Computed values

| Crystal | System | Method | Remark | O 1s core-level shift (CLS) from the mean O binding energy in the pristine film [eV] |
|---|---|---|---|---|
| amorphous InGaZnO4 cooled from the melt at 270 K/ps | O atom (neighbours Zn at 1.96 Å (which has 4 O), Zn at 1.97 Å (3 O), Ga at 2.11 Å (5 O), In at 2.19 Å (6 O); 3.38 Å from the defect) at an O vacancy holding one H (charge -1; as H on metal; the missing O was bonded to 1 In, 1 Ga and 2 Zn; nearest metals Ga at 1.9 Å, Zn at 2.1 Å, In at 2.3 Å, Ga at 2.4 Å and Zn at 2.5 Å) | LAK ΔSCF on r²SCAN geometries | not checked against measurements; a learned potential made the glass; metals trap two of the electrons, and in HSE06 such forms are almost never as stable as charge +1; without the cell's charged background, about 0.2 eV higher per unit of positive charge | 0.01 |